Computed values

1. triclinic SbB3S6 [P-1], gap: HSE06, wavelength: 589, thickness: 500: r2SCAN with spin-orbit coupling, by independent particles and with the shift to HSE06's gap, at 589 nm n(589 nm) with SOC (for ħω < direct Eg) 2.40, refractive-index anisotropy Δn at 589 nm (when below the direct energy gap, including spin-orbit effects) 0.608